With DFT-r2SCAN, we obtain for the (210) half-Heusler MnPdTe surface a surface energy σ of 0.7 J/m².
Calculations on LaPt (P63/mmc) with DFT-PBEsol yield a bulk modulus B of 93 GPa.
Calculations on the (101) surface of Ag2In2Te3S (C2) with r2SCAN+rVV10 yield a surface energy σ of 0.4 J/m².
With DFT-r2SCAN, we obtain for Au3Ti10N9 (R-3m) a γ (most stable face and termination, N-rich limit) of 0.87 J/m² and a Φ (lowest-energy face, lowest-energy termination, N-rich limit) of 4.88 eV.